Simulation summary

PbGeS3 (#14), 2D form, 1 monolayer / DFT (PBE) / ionization potential (IP) 5.66 eV
AlAs (aluminum arsenide), film, in (110) orientation,, ≈10 Å thick, As → N substitution at the outermost As sites / AM05 / electron work function 4.67 eV
Sn2Ge2SeTe3 (#6), In at the Sn position (InSn) (8-fold site), sublattice concentration 1/8 / r2SCAN meta-GGA (remark: doubtful: it includes the strain energy of another functional's geometry) / substitution energy E_sub 0.27 eV
Mg4Zn3O7 (C2/m) / r2SCAN meta-GGA / unit cell dimension a 9.482 Å / unit-cell edge length b 4.227 Å / c lattice constant 6.687 Å / ρ_calc 5.072 g/cm³ / average nearest-neighbor distance ⟨dNN⟩ 2.099 Å / conventional unit cell angle β 97.94 °